{"compound": "tetradymite (Te2Bi2S)", "method": "rVV10", "lowest optical phonon frequency at Γ (imaginary shown as negative) [cm-1]": 35.46, "average lattice thermal conductivity at room temperature [W m⁻¹ K⁻¹]": 1.812, "in-plane (⊥ c) lattice thermal conductivity at room temperature [W m⁻¹ K⁻¹]": 2.266, "κL along the c axis at room temperature [W m⁻¹ K⁻¹]": 0.905, "isotropic average of the lattice thermal conductivity tensor at room temperature in the absence of isotopic disorder [W m⁻¹ K⁻¹]": 1.819}
{"compound": "CsMgAuSeS", "space_group": "C2/m", "method": "DFT (r2SCAN)", "average high-frequency dielectric constant": 4.482, "n∞ (orientational average)": 2.117}